First-principles data

At the HSE06 on r²SCAN geometries level, an O atom (bonded to 4 In; to 3 In without the defect; 3.96 Å from the defect) at an O vacancy (charge 0; the missing O was bonded to 4 In; nearest metals In at 1.9 Å, In at 2.1 Å, In at 2.3 Å, In at 3.0 Å and Ga at 3.2 Å) in amorphous In-Ga oxide (In:Ga = 3:1) (remark: such values missed their lab check; a learned potential made the glass; it may ionize in a larger cell) shows a C_Q (e²qQ/h) of ¹⁷O of 3.50 MHz.